HSE06 run on near-interfacial O_i defect in an a-Hf0.5Zr0.5O2/a-SiO2 stack, interface 1, 4.0 Å into a-Hf0.5Zr0.5O2, bonds to 3 Hf + 1 O (q = +2) and to 1 Hf + 1 Si (q = -2) (remark: one site in one model; a metastable level; the glass itself may hold the carrier; includes a wider rearrangement of the stack; not converged with the cell's size; its depth differs with its charge; this method missed its lab check) finished: E_t − E_v (-1/-2), a-Hf0.5Zr0.5O2 = 0.95 eV, E_C − E_t (-1/-2, a-Hf0.5Zr0.5O2) = 4.36 eV, E_t − E_v (-1/-2), a-SiO2 = 1.71 eV, E_C − E_t (-1/-2, a-SiO2) = 5.76 eV